Computed values

Crystal & System & Theory & Remark & Optical permittivity perpendicular to c & Optical permittivity along c \\
\hline
wurtzite AlN with 12.5% Mg and 12.5% Sn on the cation sublattice & stress-free, one quasi-random Al36Mg6Sn6N48 cell & r2SCAN & the same calculation in r2SCAN+rVV10 missed its lab check & 4.56 & 4.81 \\
B-doped wurtzite AlN with B on 25% of cation sites, filling adjacent (0001) planes one after another & stress-free, Al36B12N48 cell & LDA & the same calculation in r2SCAN+rVV10 missed its lab check & 4.58 & 4.65 \\
wurtzite AlN with 12.5% Sr and 12.5% Ti on the cation sublattice & stress-free, one quasi-random Al36Sr6Ti6N48 cell & PBEsol & the same calculation in r2SCAN+rVV10 missed its lab check & 5.64 & 5.89 \\
wurtzite GaN with La on 33.3% of the cation sites & (0001) film at -1% biaxial strain, one quasi-random Ga32La16N48 cell & PBEsol & the same calculation in r2SCAN+rVV10 missed its lab check & 7.60 & 7.64 \\
wurtzite Al0.75Sc0.25N with 2.08% Y on the cation sublattice & stress-free, one quasi-random Al35Sc12YN48 cell & r2SCAN & the same calculation in r2SCAN+rVV10 missed its lab check & 4.84 & 5.04 \\
wurtzite AlN with 25% Mg and 12.5% Ta on the cation sublattice & (0001) film at 0% biaxial strain, one quasi-random Al30Mg12Ta6N48 cell & LDA & the same calculation in r2SCAN+rVV10 missed its lab check & 5.13 & 5.57 \\
wurtzite ZnO with 8.33% Be on the cation sublattice & (0001) film at -3% biaxial strain, one quasi-random Zn44Be4O48 cell & PBEsol & the same calculation in r2SCAN+rVV10 missed its lab check & 4.81 & 5.04 \\
wurtzite GaN with 16.7% Sc on the cation sublattice & (0001) film at -3% biaxial strain, one quasi-random Ga40Sc8N48 cell & LDA & the same calculation in r2SCAN+rVV10 missed its lab check & 5.80 & 6.12 \\
wurtzite Al0.67Sc0.33N with 16.7% Y on the cation sublattice & (0001) film at 0% biaxial strain, one quasi-random Al24Sc16Y8N48 cell & r²SCAN+rVV10 & this method missed its lab check & 5.41 & 5.60 \\
wurtzite AlN with Mg on 16.7% of the cation sites and Zr on 16.7% of the cation sites & (0001) film at +3% biaxial strain, one quasi-random Al32Mg8Zr8N48 cell & LDA & the same calculation in r2SCAN+rVV10 missed its lab check & 5.39 & 5.73 \\
wurtzite AlN with Lu on 8.33% of the cation sites & (0001) film at +2% biaxial strain, one quasi-random Al44Lu4N48 cell & r2SCAN & the same calculation in r2SCAN+rVV10 missed its lab check & 4.45 & 4.61 \\
wurtzite AlN with P on 2.08% of the anion sites & stress-free, Al48PN47 cell & r²SCAN+rVV10 & this method missed its lab check & 4.29 & 4.50 \\
wurtzite AlN with 12.5% Mg and 4.17% W on the cation sublattice & stress-free, one quasi-random Al40Mg6W2N48 cell & HSE06 & the same calculation in r2SCAN+rVV10 missed its lab check & 4.37 & 4.67 \\
wurtzite AlN with 16.7% Mg and 16.7% Ti on the cation sublattice & stress-free, one quasi-random Al32Mg8Ti8N48 cell & HSE06 & the same calculation in r2SCAN+rVV10 missed its lab check & 4.72 & 4.97 \\
w-GaN:(Be,O) with Be substituting 4.17% of cations and O substituting 4.17% of anions & stress-free, one quasi-random Ga46Be2N46O2 cell & PBEsol & the same calculation in r2SCAN+rVV10 missed its lab check & 5.73 & 5.91 \\
wurtzite AlN with 16.7% Mg and 8.33% V on the cation sublattice & stress-free, one quasi-random Al36Mg8V4N48 cell & PBEsol & the same calculation in r2SCAN+rVV10 missed its lab check & 5.37 & 5.71 \\